Simulation summary

ilmenite-type zinc metatitanate by HSEsol → theoretical band-gap energy 4.69 eV; vs experiment: band gap = 3.06 eV
BeCdZnS3 (P3m1) by GW (G0W0 from PBE) → theoretical band-gap energy 2.81 eV
K3Nb2O9Ta (P4/mmm) by TPSS → theoretical band-gap energy 1.60 eV
HfSe6WZr (P3m1) by DFT-HSE06 → theoretical band-gap energy 0.00 eV